Simulation summary

Crystal, Space group, Case, Theory, Remark, Formation energy (against bulk Zr) [eV]
ZrSi2, Cmcm, neutral Zr vacancy defect, optB86b-vdW on r2SCAN geometries, not checked against measurements, 3.44